Computed values

[RPBE//rev-vdW-DF2] reaction Ni(iPr-dad)* → Ni(CH3CH(CH3)NCHCHNC(CH3)CH3)* + H* on Al-terminated Ni2Al3(10-11), iPr-dad: 1,4-diisopropyl-1,4-diazabutadiene (remark: this method puts whole depositions too far uphill): reaction energy (each species adsorbed separately) = 0.42 eV
[r²SCAN] amorphous In-Ga-Zn-O (In:Ga:Zn = 2:1:3), Zn atom (bonded to 4 O; 3.53 Å from the defect) at interstitial H (charge -1; as H on metal; nearest metals In at 1.9 Å, In at 2.0 Å, In at 3.0 Å, Zn at 3.5 Å and Zn at 3.6 Å) (remark: such values missed their lab check; a learned potential made the glass; usually not the lowest form at this charge; includes a lasting rearrangement of the glass): quadrupole coupling C_Q of ⁶⁷Zn = 27.5 MHz, field-gradient asymmetry η = 0.53